[DFT (r2SCAN)] CaHfCu4Al2 (space group P-6m2): Ca 3d projected DOS at the Fermi level (states/eV per Ca atom) = 0.49, Hf 5d projected DOS at the Fermi level (states/eV per Hf atom) = 0.92, Cu 3d projected DOS at the Fermi level (states/eV per Cu atom) = 0.086, Al 3p projected DOS at the Fermi level (states/eV per Al atom) = 0.39
[r2SCAN+rVV10] Ca3La5Se8 (space group R-3m, #166): Ca 3d projected DOS at the Fermi level (states/eV per Ca atom) = 0.19, La 5d projected DOS at the Fermi level (states/eV per La atom) = 0.82, La 4f projected DOS at the Fermi level (states/eV per La atom) = 0.15, Se 4p projected DOS at the Fermi level (states/eV per Se atom) = 0.056
[DFT (r2SCAN)] Ni5GeB2 (space group I4/mcm, #140): Ni 3d projected DOS at the Fermi level (states/eV per Ni atom) = 0.53, Ge 4s projected DOS at the Fermi level (states/eV per Ge atom) = 0.047, Ge 4p projected DOS at the Fermi level (states/eV per Ge atom) = 0.33, B 2p projected DOS at the Fermi level (states/eV per B atom) = 0.25
[DFT (r2SCAN)] DyMn4Al8 (space group I4/mmm, #139): Dy 5d projected DOS at the Fermi level (states/eV per Dy atom) = 0.29, Mn 3d projected DOS at the Fermi level (states/eV per Mn atom) = 0.51, Al 3p projected DOS at the Fermi level (states/eV per Al atom) = 0.12